Calculated properties

r²SCAN, from the optical spectrum predicts that YPdGa2 in Cmcm, orthorhombic has a plasma frequency of the conduction electrons of 4.40 eV.
r2SCAN gives NaMg4AlP4 in C2/m, monoclinic a ρ of 2.23 g/cm3, a signed distance to the hull of all other phases (positive above) of 26 meV/atom and a cohesive energy per atom of 3.27 eV per atom.